Ca2InO6Ru (space group P21/c); DFT (r2SCAN); ΔH_f: -2.2 eV atom⁻¹